Within rev-vdW-DF2, ordered In0.25Ga0.75Te0.5Se0.25S0.25 (Cm) is found to have a calculated E_gap of 0.2 eV.